We ran PBEsol on HSE06 geometries on fluorine replacing arsenic in GaAs (charge +1, spin 1/2, about Cs symmetry, nucleus: As with 4 Ga at 2.45 to 2.48 Å, 2.48 Å from the atom with the most spin) (remark: this charge is never the stable one; the isotropic part lacks core polarization; in a test radical the isotropic part was over 25% off the all-electron value) and found that its ⁷⁵As isotropic hfcc is 43.6 MHz and its b(⁷⁵As) (anisotropic hf term, A∥ = a + 2b) is 9.43 MHz.
When the activated complex in the gas-phase addition reaction between MoOF₄ and SiH₄ that gives MoH(SiH₃O)F₄ (singlet pathway) is calculated with ωB97X-D3(BJ), the imaginary frequency magnitude is 417 cm^-1, the Mo···Si separation in the additional bonding contact between the reactants is 2.87 Å, the MBO of the extra Mo–Si bond between the two reactants is 0.27 and the net Hirshfeld charge on the first reactant moiety is -0.07 e.
We ran DFT (PBEsol) on disorder due to antisite defects in IrAl (Pm3̄m) (long-range order parameter S = 0.51, with 1 fully ordered and 0 fully disordered) (remark: the lattice partly rebuilt itself on relaxing; a cell changed shape, which a film might not allow; not fully relaxed) and found that its typical Al–Al nearest-neighbor distance is 2.67 Å, its typical separation of Al from its nearest Ir neighbour is 2.51 Å and its typical Ir–Ir nearest-neighbor distance is 2.72 Å.
We ran DFT-LDA on Hf₀.₅Zr₀.₅O₂ in the monoclinic P21/c phase with cation-site fractions of 6.25% Gd and 6.25% Ga and a compensating O-site vacancy fraction of 3.12% (0 GPa, Hf₁₄Zr₁₄Gd₂Ga₂O₆₂ quasirandom supercell, single configuration) and found that its tr(ε^S)/3 (static, relative) is 19.1, its ε_min^S (static, smallest principal value) is 16.1, its intermediate principal low-frequency dielectric constant at constant strain, ionic plus electronic is 20.5 and its highest principal component of the static clamped-strain permittivity is 20.8.
We ran ωB97M-V//ωB97X-D3(BJ) on the gas-phase dissociation F2⁺ → F⁺ + F (parent molecule: fluorine) (remark: not checked against measurements) and found that its dissociation energy at 0 K is 3.48 eV.
When an O vacancy with added N near the interface of amorphous HfO2 on amorphous In3GaZn2O8 (0.5 Å into the amorphous In3GaZn2O8 from interface 2) is calculated with r2SCAN meta-GGA (remark: one site in one model; shallow levels aren't counted; includes a wider rearrangement of the stack), the energetically favored charge state with the Fermi level at the top of the valence band of amorphous In₃GaZn₂O₈ is 3 e and the stable charge state at the CBM of amorphous In₃GaZn₂O₈ is 1 e.
When a surface Mg atom (bonded to 5 O, and to F of the adsorbate; 0.2 Å above the adsorbate-free surface's top heavy atom) beside reacted HF (split into F (on Mg) and H (on O)) on bare MgO(100) (coverage 0.71 per nm²) is calculated with HSE06 ΔSCF on r2SCAN+rVV10 geometries (remark: its lab check passed, but had no case like this; other products may be lower), the Mg 2p3/2 core-level shift with respect to the substrate line is 0.66 eV.
We ran B2GP-PLYP-D3(BJ)//ωB97X-D3(BJ) on the reaction RuO(OH)(g) + e⁻ → Ru(OH)⁻(g) + O(g) (remark: not checked against measurements; a ground state's spin is unsure) and found that its 0 K thermochemical threshold energy is 4.55 eV.